First-principles data

## Sr2ScBiO6 in No. 148, (11-20) facet, 8.7 Å film
r2SCAN results
EA: 4.6 eV

## CaAu2GaAl in No. 129, (100) facet, 8.6 Å film
optPBE-vdW results
calculated electronic band gap: 0.0 eV

## ordered Zr0.375Ti0.625N in No. 166, carbon substitutional on nitrogen (site 3 of 4), 4.17% C
r2SCAN results
density of states within about 0.4 eV of the Fermi energy: 0.370 states/eV per atom

## Sc6Zr2Ag, slab cut parallel to the (10-10) plane, about 15 Å thick (on the ordered crystal's own axes), with Y for the outermost Sc
PBEsol results
density of states within about 0.2 eV of the Fermi energy: 1.348 states/eV per atom

## Pb8Te in No. 139
PET-MAD-S 1.6 (machine-learned potential) results
V/N: 31 Å3/atom

## YGaCu2O4 in Imm2
SevenNet-l3i5 (machine-learned potential) results
S-wave velocity of the polycrystalline material: 2.759 km s⁻¹
Debye temperature from elastic constants: 388.5 K

## ScNi2Pt2Au in Imm2
PBEsol results
remark: doubtful: the cell and its end members may not have kept one structure
mixing enthalpy with respect to F-43m ScNi4Au and F-43m ScPt4Au: -64.81 meV/atom

## CdSnTe2 in No. 123
LAK results
calculated electronic band gap: 0.0 eV

## cesium nonachlorodibismuthate in No. 150, cadmium substitutional on bismuth, 1 in 4
PET-OMat-S (machine-learned potential) results
ΔE_sub: 1.1 eV

## GeSiCSn in Pm
HSE06 results
density of states within about 0.4 eV of the Fermi energy: 0.106 states/eV per atom

## ScZr2Fe in No. 62, tungsten substitutional on scandium, 25% W
PBEsol results
density of states within about 0.4 eV of the Fermi energy: 1.127 states/eV per atom

## Sc4SbBi3 in No. 13, (010) facet, 8.3 Å film
r2SCAN results
workfunction: 4.1 eV

## BaZnSn2 in No. 63, (001) facet, 9.5 Å film
HSE12s results
workfunction: 3.6 eV

## CeAgSi2 in No. 63, (001) facet, 8.3 Å film
PBEsol results
density of states within about 0.2 eV of the Fermi energy: 1.941 states/eV per atom
spin polarization near the Fermi level: 60.32 %
max. atomic spin moment ms: 0.733 μ_B

## Ga3Al4As7 in No. 8, neutral aluminum vacancy (site 1 of 4), 28-atom cell
r2SCAN+D3(BJ)-ATM results
remark: doubtful: the moment doesn't fit the electron count, so bands are partly filled on this k-mesh
total magnetization of the cell: 1.145 μ_B
max. atomic spin moment ms: 0.217 μ_B

## Ba3AgSb2O9 in P-3m1
HSE06 results
remark: doubtful: a missing or small moment may come from starting with too little spin, or none
density of states within about 0.4 eV of the Fermi energy: 0.191 states/eV per atom

## CoNiCuAl3 in No. 99, (110) facet, 8.1 Å film
HSE06 results
remark: doubtful
workfunction: 4.8 eV

## Sc5Ge3 in No. 193, indium substitutional on scandium (8-fold site), 1 in 20
HISS results
density of states within about 0.4 eV of the Fermi energy: 0.390 states/eV per atom

## Hf4PdPtNi2Si4 in No. 6
PBEsol results
aggregate compressional wave velocity VP: 5.129 km s⁻¹
S-wave velocity of the polycrystalline material: 2.748 km s⁻¹
Debye temperature from elastic constants: 355.6 K

## SnIr2O6 in No. 12
rev-vdW-DF2 results
density of states within about 0.4 eV of the Fermi energy: 0.588 states/eV per atom

## Ag2SiTe3 in Cc, (010) surface, 6.6 Å film
HSE06 results
specific surface energy: 0.3 J/m^2

## titanium(II) sulfide in No. 187, gold substitutional on titanium, 1 in 18
SG4 results
density of states within about 0.4 eV of the Fermi energy: 0.429 states/eV per atom

## Li2PdI6, sheet
AM05 results
EA: 5.3 eV

## ordered MoS0.5Te1.5 in No. 156, neutral oxygen interstitial defect, 36-atom cell
r2SCAN results
remark: doubtful
total magnetization of the cell: 0.176 μ_B
max. atomic spin moment ms: 0.031 μ_B

## SbAlTe3 in P-1
PBEsol results
ΔEf: -0.1 eV atom⁻¹

## TiGa2F8 in No. 12, (010) facet, 3.4 Å film
HSE06 results
specific surface energy: 0.7 J/m^2

## CaAu5GaGe in No. 44
SevenNet-0 (machine-learned potential) results
highest zone-center phonon frequency of the computed cell: 191.8 1/cm

## BaLaO in P4/nmm, Sr substituting for La, 1 in 8
SevenNet-l3i5 (machine-learned potential) results
ΔE_sub: 0.5 eV

## Ga4VO8 in No. 12
r2SCAN results
max. atomic spin moment ms: 0.869 μ_B

## NiAs-type barium monoxide in No. 194, (10-10) facet, 16.2 Å film
mBEEF results
remark: doubtful: it includes the strain energy of another functional's geometry
specific surface energy: 0.6 J/m^2

## trigonal Se in P3121, Al substituting for Se, 5.56% Al
HSE06+D3(BJ) results
calculated largest energy gap near the Fermi level: 0.613 eV
calculated highest occupied to lowest unoccupied eigenvalue gap: 0.000 eV
experiment: undoped Se (hexagonal, P3121): band gap 1.74 eV (300 K, direct)

## Zr3GaN in Cmcm
MACE-MPA-0 (machine-learned potential) results
lowest Γ-point phonon frequency excluding acoustic modes (imaginary reported as negative): 100.4 1/cm